DFT results

transition-state theory on optB88-vdW//r2SCAN+rVV10 predicts that the reaction [C5H9O2]* + Mo(CO)6 → [C5H9O2]Mo(CO)5* + CO at a full inhibitor layer of pivalic acid (bound by tBuCOOH + OH* → C5H9O2* + H2O; 2.8 per nm²), less one molecule per cell, on amorphous SiO2 with 4.1 OH per nm² (1.45 nm² cell, gas at 10 Pa) (remark: not checked against measurements; an unconfirmed saddle; one patch of a glass that a learned potential made; the separated products may be too high; the slab has a lower form; with estimated vibrations) has a log10 of the site-normalized net reaction rate in s⁻¹ at 150 °C, with competing channels neglected of -5.8, a log10 of the site-normalized net reaction rate in s⁻¹ at 250 °C, with competing channels neglected of -4.7 and a log10 of the site-normalized net reaction rate in s⁻¹ at 350 °C, with competing channels neglected of -3.9.